crystal	space group	case	method	remark	result
Nb3Ge (triniobium germanide)	Pm-3m	-	vdW-DF-C09	doubtful: it includes the strain energy of another functional's geometry	energy of formation -0.21 eV per atom
NbAl5	Cm	-	r2SCAN+D3(BJ)+SOC	-	volume 15.9 Å³ per atom
ordered Sc0.5Al0.5N	P4/nmm	pressure: 3 GPa	HSE06	-	change in volume -1.269 %
YAgSe2	Pmm2	-	optB88-vdW	-	volume 23.7 Å³ per atom